DFT results

HfZrSi2O8 (I-4m2) was studied in DFT-PBE, where its E_f equals -3.18 eV/atom. Ge on the Sb site in BiSbSeTe2 (R3m) (doped with 25% germanium) was studied in PBE+D3, where its calculated energy of the lowest unoccupied state relative to the highest occupied state equals 0.000 eV. A (110) slab of MnZn (Pm-3m) (d_slab = 10.4 Å) was studied in DFT-PBEsol, where its work function φ equals 4.76 eV. A (010) slab of MgZn3O4 (Cm) (d_slab = 8.1 Å) was studied in PBE+D3(BJ) (remark: doubtful: it includes the strain energy of another functional's geometry), where its γ_surf equals 1.39 J m-2. Within DFT-PBE, Ti2CN (Pmm2) is found to have a cell length a of 2.689 Å, a unit-cell edge length b of 2.978 Å and a unit-cell edge length c of 5.155 Å. HfZr5N6 (P-1) was studied in DFT-PBEsol, where its DOS near E_F (about ±0.4 eV) equals 0.314 states/eV per atom. A (010) slab of AuAlC2N4 (C2/m) (d_slab = 6.3 Å) was studied in DFT-PBE, where its E_vac − E_VBM equals 6.08 eV. Within DFT-PBE, CoNiO3 (R3c) is found to have a density of 6.165 g/cc, a mean NN distance of 1.902 Å, a cell length a of 4.850 Å, a unit-cell edge length c of 13.14 Å, a mean interatomic distance between nickel and its 6 nearest neighbouring atoms of 1.951 Å and a mean interatomic distance between cobalt and its 6 nearest neighbouring atoms of 1.926 Å.